When W3Co2Si (tungsten cobalt silicide) in Fd-3m is calculated with r²SCAN (remark: the magnetic order is undecided), the maximum local magnetic moment is 1.21 Bohr magnetons, the net magnetization is 0.45 T and the Fermi-level spin polarization magnitude is 19 %.